Computed values

| Crystal | Symmetry | Case | Theory | Remark | Atomic volume [Å³/atom] |
|---|---|---|---|---|---|
| As3BN4 | P-43m | - | HSE | - | 11.6 |
| PbSnSeTe | Amm2 | - | r2SCAN+rVV10 | - | 30.1 |
| Ba2AuIn3 | Cm | 8 GPa | PET-OMat-S (machine-learned potential) | - | 27.0 |
| Hg4LaCd | P4/mmm | - | HSE | - | 25.3 |
| NaScAg2Cl6 | R3 | - | AM05 | - | 23.5 |
| CoPdNi4 | P3m1 | - | GGA-PBEsol | - | 11.2 |
| Ta6ZnGa2Al3 | C2 | - | GGA-PBEsol | - | 16.1 |
| Ru5Ge | P2/m | +2% uniaxial strain along [010] | GGA-PBEsol | doubtful: it relaxed to a cell whose proportions differ from the given one's by over 8% | 13.7 |